Simulation summary

Al4 La1 Y5 in P4/mmm / r²SCAN+rVV10 / volume per atom: 25.6 Å^3/atom